DFT results

When SrV2O5 [Pmmn] (transition: Néel) is calculated with r²SCAN+U fit to orders, Monte Carlo, the Néel temperature by the fit to orders is 28 K.